DFT results

Au₃Ag₄ in C2/m was studied in PBEsol, where its softest optical mode frequency at q = 0 (negative if unstable) equals 16.04 1/cm. Mg₃YZn₃ in P6₃/m was studied in PBEsol, where its softest optical mode frequency at q = 0 (negative if unstable) equals 26.60 1/cm. The (1 0 0) surface plane of Cs₂SnBrI₃ in Immm (14.4 Å film) was studied in HISS, where its calculated energy band gap equals 1.9 eV. Se at the Br position (next to 2 Be) in CsBeBr₃ in Cmc2₁ (1 in 18) was studied in DSH, where its calculated electronic gap between occupied and empty levels equals 3.885 eV, its total spin moment per cell equals 1 μ_B and its maximum atom-resolved spin moment equals 0.550 μ_B.